First-principles data

[r2SCAN meta-GGA] a-InGaZnO4 cooled at a rate of 3 × 10¹² K/s, O atom (bonded to 3 In and 1 Zn at 1.90 to 2.45 Å), quenched structure 7, no defects (remark: such values missed their lab check; a learned potential made the glass): ¹⁷O QCC (C_Q) = 2.85 MHz, electric-field-gradient (EFG) asymmetry η = 0.54